Computed values

formula, system, theory, remark, short lattice constant of the pseudocubic cell [Å], second-longest pseudocubic lattice parameter [Å], maximum pseudocubic lattice parameter [Å]
polar orthorhombic (Pca21) ZrO2 with Sr on 3.12% of the cation sites and compensating vacancies on 1.56% of the O sites, "clamped to the polar phase's (001) plane at -2% biaxial strain, in its own lowest orientation, one quasi-random Zr31SrO63 cell", r2SCAN+rVV10, not checked against measurements, 4.965, 5.176, 5.302
t-phase Hf0.5Zr0.5O2 (space group P42/nmc) with 3.12 cation% Sc and 3.12 cation% Ta, "relaxed lattice parameters and positions (zero stress), one Hf15Zr15ScTaO64 SQS, no configurational averaging", DFT-r2SCAN, not checked against measurements, 5.070, 5.071, 5.214
"Hf0.5Zr0.5O2 (monoclinic, P21/c)", "in-plane lattice fixed to the polar phase's (101) plane at +3% biaxial strain, most stable orientation of this phase, one Hf16Zr16O64 special quasirandom structure", DFT-r2SCAN, not checked against measurements, 5.019, 5.160, 5.202
"HfO2 in the tetragonal P42/nmc structure with La replacing 6.25% of the cations, charge-balanced by vacancies on 1.56% of the O sites", "in-plane lattice fixed to the polar phase's (111) plane at 0% biaxial strain, most stable orientation of this phase, one Hf30La2O63 special quasirandom structure", DFT (LDA), "not checked against measurements; the tetragonal cell is distorted, and is tetragonal only on average", 5.062, 5.071, 5.111
"HfO2 with the monoclinic P21/c structure, Sc acceptors on 12.5% of the cation sublattice, O-site vacancies (3.12%) providing charge compensation", "in-plane lattice fixed to the polar phase's (001) plane at +2% biaxial strain, most stable orientation of this phase, one Hf28Sc4O62 special quasirandom structure", DFT-PBEsol, not checked against measurements, 5.122, 5.128, 5.306
monoclinic (P21/c) ZrO2 with La on 6.25% and Ce on 3.12% of cation sites and compensating vacancies on 1.56% of O sites, "relaxed lattice parameters and positions (zero stress), one Zr29La2CeO63 SQS, no configurational averaging", DFT (LDA), not checked against measurements, 5.119, 5.223, 5.245
antipolar orthorhombic (Pbca) ZrO2 with Er on 18.8% of the cation sites and compensating vacancies on 4.69% of the O sites, "stress-free, one quasi-random Zr26Er6O61 cell", r2SCAN+rVV10, not checked against measurements; the antipolar phase is strongly distorted; a more distorted form of the stress-free antipolar phase is lower, 5.097, 5.155, 5.251
"monoclinic (P21/c) HfO2 with La on 12.5% of the cation sites, Ce on 6.25% of the cation sites and compensating vacancies on 3.12% of the O sites", "stress-free, one quasi-random Hf26La4Ce2O62 cell", DFT (LDA), not checked against measurements, 5.128, 5.218, 5.284
monoclinic (P21/c) Hf0.5Zr0.5O2 with Gd on 6.25% of the cation sites and Ta on 6.25% of the cation sites, "stress-free, one quasi-random Hf14Zr14Gd2Ta2O64 cell", DFT-HSE06, not checked against measurements, 5.154, 5.197, 5.329
"Hf0.5Zr0.5O2 in the tetragonal P42/nmc structure with Al replacing 6.25% of the cations, charge-balanced by vacancies on 1.56% of the O sites", "in-plane lattice fixed to the polar phase's (001) plane at 0% biaxial strain, most stable orientation of this phase, one Hf15Zr15Al2O63 special quasirandom structure", r2SCAN+rVV10, "not checked against measurements; the tetragonal cell is distorted, and is tetragonal only on average; the atoms moved further after the cell was relaxed, which leaves some stress", 5.019, 5.056, 5.240
"Ti-doped m-ZrO2 (P21/c), 25 cat% Ti", "relaxed lattice parameters and positions (zero stress), one Zr24Ti8O64 SQS, no configurational averaging", DFT-PBEsol, not checked against measurements, 5.046, 5.134, 5.250
"tetragonal (P42/nmc) ZrO2 with La on 3.12% of the cation sites, Y on 3.12% of the cation sites and compensating vacancies on 1.56% of the O sites", "stress-free, one quasi-random Zr30LaYO63 cell", DFT-r2SCAN, not checked against measurements, 5.119, 5.123, 5.233
"Hf0.5Zr0.5O2 in the tetragonal P42/nmc structure with Ga replacing 6.25% of the cations, charge-balanced by vacancies on 1.56% of the O sites", "in-plane lattice fixed to the polar phase's (001) plane at +1% biaxial strain, most stable orientation of this phase, one Hf15Zr15Ga2O63 special quasirandom structure", DFT (LDA), "not checked against measurements; the tetragonal cell is distorted, and is tetragonal only on average", 4.989, 5.035, 5.237
antipolar orthorhombic (Pbca) Hf0.5Zr0.5O2 with Ce on 25% of the cation sites, "stress-free, one quasi-random Hf12Zr12Ce8O64 cell", DFT-r2SCAN, -, 5.154, 5.187, 5.321
"Hf0.5Zr0.5O2 with the monoclinic P21/c structure, Gd acceptors on 12.5% of the cation sublattice, O-site vacancies (3.12%) providing charge compensation", "in-plane lattice fixed to the polar phase's (001) plane at +2% biaxial strain, most stable orientation of this phase, one Hf14Zr14Gd4O62 special quasirandom structure", DFT-PBEsol, not checked against measurements, 5.174, 5.182, 5.362
m-phase Hf0.5Zr0.5O2 (P21/c) containing gallium at 12.5% and tantalum at 12.5% of all cations, "relaxed lattice parameters and positions (zero stress), one Hf12Zr12Ga4Ta4O64 SQS, no configurational averaging", r2SCAN+rVV10, not checked against measurements, 5.069, 5.106, 5.296
"HfO2 in the tetragonal P42/nmc structure with Gd replacing 6.25% of the cations, charge-balanced by vacancies on 1.56% of the O sites", "in-plane lattice fixed to the polar phase's (111) plane at +1% biaxial strain, most stable orientation of this phase, one Hf30Gd2O63 special quasirandom structure", r2SCAN+rVV10, "not checked against measurements; the tetragonal cell is distorted, and is tetragonal only on average", 5.077, 5.095, 5.187
"Ti-doped m-ZrO2 (P21/c), 6.25 cat% Ti", "in-plane lattice fixed to the polar phase's (001) plane at -3% biaxial strain, most stable orientation of this phase, one Zr30Ti2O64 special quasirandom structure", DFT-PBEsol, not checked against measurements, 4.879, 5.091, 5.399
monoclinic (P21/c) ZrO2 with Al on 6.25% and Y on 6.25% of cation sites and compensating vacancies on 3.12% of O sites, "relaxed lattice parameters and positions (zero stress), one Zr28Al2Y2O62 SQS, no configurational averaging", DFT-r2SCAN, not checked against measurements, 5.181, 5.203, 5.329
"Ce-substituted Pbca ZrO2 (antipolar orthorhombic), Ce/(all cations) = 3.12%", "relaxed lattice parameters and positions (zero stress), one Zr31CeO64 SQS, no configurational averaging", DFT-r2SCAN, -, 5.060, 5.111, 5.278
"Ge:Hf0.5Zr0.5O2, monoclinic P21/c, with Ge on 3.12% of cation sites and uncompensated V_O on 1.56% of O sites", "relaxed lattice parameters and positions (zero stress), one Zr16Hf15GeO63 SQS, no configurational averaging", DFT-PBEsol, not checked against measurements, 5.109, 5.202, 5.288
"Si:HfO2, monoclinic P21/c, with Si on 6.25% of cation sites and uncompensated V_O on 3.12% of O sites", "relaxed lattice parameters and positions (zero stress), one Hf30Si2O62 SQS, no configurational averaging", DFT-r2SCAN, not checked against measurements, 5.108, 5.129, 5.322
non-polar Pbcn phase of HfO2 with 6.25% of the cations replaced by Si, "in-plane lattice fixed to the polar phase's (111) plane at +2% biaxial strain, most stable orientation of this phase, one Hf30Si2O64 special quasirandom structure", DFT-PBEsol, not checked against measurements, 4.941, 5.128, 5.531
antipolar orthorhombic (Pbca) ZrO2, "clamped to the polar phase's (111) plane at +2% biaxial strain, in its own lowest orientation", DFT-r2SCAN, not checked against measurements, 5.098, 5.135, 5.318